Calculated properties

3C-SiC, V_Si, 3C polytype, charge +1, spin 1/2, about C2v symmetry, nucleus: C with 3 Si at 1.86 to 1.87 Å, 3.44 Å from the atom with the most spin, mean of 2 alike / r2SCAN on HSE06 geometries (remark: a lower, rearranged state exists; the state is in doubt; may be spin-contaminated; in a test radical the isotropic part was over 25% off the all-electron value) / isotropic HFCC for ¹³C: -97.2 MHz / b(¹³C) (where A∥ = a + 2b): -41.3 MHz